{"compound": "MgO", "system": "V_O-Ti_Mg, charge +1, spin 1/2, about C2v symmetry, nucleus: Mg with 5 O at 2.06 to 2.10 Å, 4.23 Å from the atom with the most spin", "method": "r²SCAN on HSE06 geometries", "remark": "the isotropic part lacks core polarization", "²⁵Mg isotropic hyperfine coupling constant [MHz]": 3.73, "²⁵Mg axial hyperfine parameter b (A∥ = a + 2b) [MHz]": 0.23}